Computed values

Formula & Space group & Functional & Remark & Formation energy [eV per atom] \\
\hline
Na2ThBr2I4 & C2/m, #12 & PET-MAD-S 1.6 (machine-learned potential) & - & -1.74 \\
Co-Ga compound CoGa$_{2}$ & P4/mmm & r²SCAN & - & -0.22 \\
titanium indium nitride (Ti$_{3}$InN$_{2}$) & P6$_{3}$/mmc & r²SCAN & - & -1.45 \\
Sc2Ga3N5 & Imm2 & MACE-MPA-0 (machine-learned potential) & - & -0.91 \\
Ga$_{3}$AlN$_{3}$Sb & R3m & r²SCAN & - & -0.15 \\
Li$_{2}$CdSiSe$_{2}$STe & Cm & r²SCAN & - & -0.92 \\
ordered In$_{0.6}$Ga$_{0.2}$Al$_{0.2}$P & R3m & LDA & doubtful: it includes the strain energy of another functional's geometry & -0.29 \\
strontium copper sulfide (SrCu$_{2}$S$_{2}$) & I4/mmm & PET-MAD-S 1.6 (machine-learned potential) & - & -1.10 \\
GaZrCN & R3m & LDA & doubtful: it includes the strain energy of another functional's geometry & -0.48 \\
barium bismuth chloride (Ba$_{4}$BiCl$_{5}$) & Immm & MACE-MPA-0 (machine-learned potential) & - & -2.20 \\
Mg-Sc-Zn-Cu compound Mg$_{4}$Sc$_{4}$ZnCu & Cmmm & PBEsol & - & -0.14 \\
HfTiMnAu & P4mm & OFR2 & - & -0.38 \\